Calculated properties

formula, system, functional, remark, result
reduced-density amorphous InGaZnO4 (ρ = 5.24 g cm⁻³), "Ga atom (bonded to 4 O; 3.77 Å from the defect) at an O vacancy holding one H (charge -1; as H on metal; the missing O was bonded to 1 In, 1 Ga and 1 Zn; nearest metals Ga at 1.8 Å, Zn at 2.1 Å, In at 2.3 Å, Zn at 2.9 Å and Zn at 3.2 Å)", HSE06 on r2SCAN geometries, "such values missed their lab check; a learned potential made the glass; it may ionize in a larger cell; metals trap two of the electrons, and in HSE06 such forms are almost never as stable as charge +1", ⁷¹Ga quadrupolar coupling constant C_Q 15.9 MHz
a-Ga2O3, "Ga atom (bonded to 4 O; 3.91 Å from the defect) at interstitial H (charge -1; as a hydroxyl; nearest metals Ga at 2.0 Å, Ga at 2.5 Å, Ga at 2.5 Å, Ga at 3.1 Å and Ga at 3.7 Å)", r²SCAN, "such values missed their lab check; a learned potential made the glass; metals trap two of the electrons, and in HSE06 such forms are almost never as stable as charge +1", ⁷¹Ga quadrupolar coupling constant C_Q -19.3 MHz; electric field gradient asymmetry parameter 0.43